DFT results

- orthorhombic VNi (Cmmm), using the VRh cell parameters: PBEsol mean nearest-neighbor separation 2.471 Å, average Ni-site bond length (13 nearest neighbors) 2.698 Å
- hexagonal magnesium cyanamide (P6₃/mmc), +6.75% shear deformation between [1-100] and [0001]: r2SCAN mean nearest-neighbor separation 1.467 Å, shortest C–neighbor distance in the first coordination shell 1.224 Å, longest C–neighbour distance in the first coordination sphere 1.224 Å
- trigonal WRuAl (P3₁12), using the WCuAl cell parameters: r2SCAN mean nearest-neighbor separation 2.599 Å, average Ru-site bond length (12 nearest neighbors) 2.720 Å
- monoclinic Al₃GaS₄Se₂ (Cm), using the Al₃InS₄Se₂ cell parameters: HSE06 mean nearest-neighbor separation 2.311 Å, average Ga-site bond length (4 nearest neighbors) 2.373 Å
- In4AsPSb2 (Cm), +3.6% shear strain between [010] and [100]: r2SCAN mean nearest-neighbor separation 2.650 Å, shortest P–neighbor distance in the first coordination shell 2.572 Å, longest P–neighbour distance in the first coordination sphere 2.632 Å
- Sn2PtS4Se2 (P3m1), on the lattice of Ti2PtS4Se2: r2SCAN+D3(BJ) mean nearest-neighbor separation 2.494 Å, average Sn-site bond length (6 nearest neighbors) 2.546 Å
- rhombohedral Ca₂Rh₃Pd (R-3m), using the Ca₂Rh₃Ni cell parameters: r2SCAN mean nearest-neighbor separation 2.726 Å, average Pd-site bond length (6 nearest neighbors) 2.582 Å
- GaIn3As4 (P-3m1), +4.5% shear strain between [1-100] and [0001]: r2SCAN mean nearest-neighbor separation 2.740 Å, shortest In–neighbor distance in the first coordination shell 2.797 Å, longest In–neighbour distance in the first coordination sphere 2.950 Å
- monoclinic ScGaAl₂N₄ (P2/m), using the ScInAl₂N₄ cell parameters: r2SCAN mean nearest-neighbor separation 2.122 Å, average Ga-site bond length (6 nearest neighbors) 2.202 Å
- Bi2O2Se (I4/mmm), +1% uniaxial strain along [100], other dimensions held: r2SCAN mean nearest-neighbor separation 2.517 Å, shortest O–neighbor distance in the first coordination shell 2.318 Å, longest O–neighbour distance in the first coordination sphere 2.328 Å
- rhombohedral Sn₅SSe₂Te₂ (R3m), using the Ge₅SSe₂Te₂ cell parameters: r2SCAN mean nearest-neighbor separation 2.901 Å, average Sn-site bond length (6 nearest neighbors) 2.925 Å
- tetragonal silicon dioxide (I-4): r2SCAN (remark: doubtful: two programs disagree under PBEsol) mean nearest-neighbor separation 1.610 Å
- Ba2AgAuP2 (P-6m2), on the lattice of Ba2AgAuAs2: r2SCAN mean nearest-neighbor separation 2.933 Å, average P-site bond length (3 nearest neighbors) 2.655 Å
- orthorhombic TaNbMo (Imma), using the ZrNbMo cell parameters: r2SCAN mean nearest-neighbor separation 2.858 Å, average Ta-site bond length (16 nearest neighbors) 3.237 Å
- YPdAg4 (F-43m), on the lattice of CaPdAg4: r2SCAN mean nearest-neighbor separation 2.880 Å, average Y-site bond length (16 nearest neighbors) 3.239 Å
- BeMg4Se5 (I-4), on the lattice of BeCd4Se5: r2SCAN mean nearest-neighbor separation 2.470 Å, average Mg-site bond length (4 nearest neighbors) 2.631 Å